Computed values

1. Ca2IrZn6 [P-3m1, No. 164], (0001)-oriented surface, 11.9 Å thick film: optPBE-vdW WF 4.18 eV
2. Sr2Ni2SnSi3 [Cm, No. 8]: LDA calculated band-gap energy 0.00 eV